DFT results

the surface reaction Hf(NH)I4_ads → HfI4_ads + NH_ads at the Hf/N-terminated (100) surface of HfN was studied in rev-vdW-DF2 (remark: the saddle has no imaginary mode on a rigid slab), where its Hf-N separation at the saddle point for the dissociating bond equals 3.14 Å, its transition-state net Bader charge of the adsorbate equals -1.68 e and its ZPE(TS) − ZPE(reactant state) equals -0.02 eV.